HSE06 gives HfNiSi (space group F-43m) a computed energy gap of 0.92 eV. PET-OMAD-S (machine-learned potential) gives GeSi5C5Sn (space group R3, rhombohedral) (remark: without LO-TO splitting) a maximum zone-center phonon frequency (no LO-TO splitting) of 779 cm-1.